Formula  Space group  System  Theory  Remark  Energy relative to the unstrained cell [meV/atom]  Mean in-plane stress, positive in tension [GPa]
Mn3AlB4  Pmmm, #47  (001) biaxial strain, ε∥ = +2%, ε⊥ = 0  SevenNet-l3i5 (machine-learned potential)  doubtful: it relaxed to a cell whose proportions differ from the given one's by over 8%  10.03  8.935
Nb2SiC  P6_3/mmc, #194  under biaxial strain of +2% in the (0001) plane  PET-OMAD-S (machine-learned potential)  -  8.728  5.063